RuPtNi2Al2, (110) film, about 8 Å thick by DFT (PBEsol) -> lattice constant a 3.944 Å, lattice constant b 9.672 Å, mean distance to the nearest neighbour 2.445 Å, height between the outermost atoms 6.299 Å
lanthanum scandium titanium oxide La2ScTiO6 in No. 14, (010) surface plane, 8.5 Å thin film by DFT (r2SCAN) -> surface energy 1.20 J/m2
In2Al2AsSb3 in No. 6 by r2SCAN0 -> calculated widest gap near the Fermi level 1.279 eV, calculated gap between filled and empty levels 1.279 eV
Ba2PtNi in R3m, (11-20) surface, 8.6 Å film by optPBE-vdW -> density of states within about 0.2 eV of the Fermi level 0.963 states/eV per atom, spin polarisation near the Fermi level -3.21 %, largest spin moment on one atom 0.063 μB
strontium calcium indium nitride SrCaInN in No. 63, Ca-site Mg, on 1 of 8 sublattice sites by hybrid DFT (HSE06) -> density of states within about 0.4 eV of the Fermi level 0.205 states/eV per atom
rubidium potassium sodium antimonide RbKNaSb in No. 164, (10-10) surface plane, 14.6 Å thin film by HISS (remark: doubtful: the gap is so narrow that the bands may be crossed or inverted) -> calculated band gap 0.09 eV
intermetallic Sr4RhAg(001) surface in No. 15, 11.5 Å thin film by N12 -> density of states within about 0.2 eV of the Fermi level 0.732 states/eV per atom
vanadium cobalt silicide VCoSi in No. 62, (001) surface plane, 10.1 Å thin film by BLYP -> work function 3.67 eV
Tl3SeF in P21/m, (010) surface, 6.3 Å film by BEEF-vdW -> ionization energy 4.55 eV
CrZrCN in R3m by hybrid DFT (HSE06) (remark: not the ground state) -> density of states within about 0.2 eV of the Fermi level 0.132 states/eV per atom, spin polarisation near the Fermi level 43.24 %, largest spin moment on one atom 2.561 μB
Cs2CaClI3 in Immm, (010) surface, 12.1 Å film by PET-OMAD-S (machine-learned potential) -> surface energy 0.11 J/m2
Ca3AuSn3Ge2 in P31m, Sc substituting for Ca, 1 in 9 by PET-OMat-S (machine-learned potential) -> substitution energy 0.47 eV
intermetallic Mg19CdAu12 in No. 149 by OFR2 (remark: doubtful) -> density of states within about 0.4 eV of the Fermi level 0.329 states/eV per atom
Na5HCl4(11-20) surface in No. 166, 7.8 Å thin film by r2SCAN-L (remark: doubtful: it includes the strain energy of another functional's geometry) -> surface energy 0.36 J/m2
intermetallic BaPd2Cu3 in No. 191 by DFT (r2SCAN) -> density of states within about 0.4 eV of the Fermi level 0.282 states/eV per atom
iron arsenide FeAs4 in No. 12, As-site C (next to 3 As and 1 Fe), on 1 of 24 sublattice sites by rev-vdW-DF2 (remark: doubtful: it includes the strain energy of another functional's geometry) -> substitution energy 2.98 eV
intermetallic VMnAl2, (110)-cut slab, slab thickness of about 12 Å by DFT (r2SCAN) (remark: doubtful) -> net moment 0.18 μB/atom
BaIr2In5 in Immm, (100) surface, 6.5 Å film by DFT (r2SCAN) -> mean distance to the nearest neighbour 2.755 Å, distance between the film's outermost nuclei 5.005 Å, shortest distance between two atoms 2.584 Å
silver zinc zirconium selenide Ag2ZnZrSe4 in No. 42 by DFT (PBEsol) -> volume 25.5 Å³/atom
intermetallic Co7CuAg2 in No. 38 by PET-OMat-S (machine-learned potential) -> shear modulus (Hill average) 39.03 GPa, Young's modulus (Hill average) 106.5 GPa, highest zone-centre vibration of the computed cell 273.1 cm⁻¹, energy of mixing from Co7Ag3 and Co7Cu3 in the Amm2 structure -16.30 meV/atom, Poisson's ratio (Hill average) 0.364, longitudinal speed of sound in a polycrystal 4.480 km/s
titanium iron cobalt antimonide Ti2FeCoSb2 in No. 160, neutral Sb vacancy (next to 1 Co and 3 Fe), periodic cell with 24 atoms by GAM -> density of states within about 0.4 eV of the Fermi level 0.471 states/eV per atom
Si5CGe4(010) surface in No. 8, 5.6 Å thin film by DFT (r2SCAN) -> calculated band gap 0.00 eV
titanium vanadium tantalum germanide TiV2Ta3Ge3 in No. 38 by optPBE-vdW -> net moment 0.27 μB/atom
intermetallic V3Mo3Sn2 in No. 155, neutral vanadium vacancy, 32-site supercell, all Δμ = 0 relative to the elemental phases by DFT (r2SCAN) -> defect formation energy 2.63 eV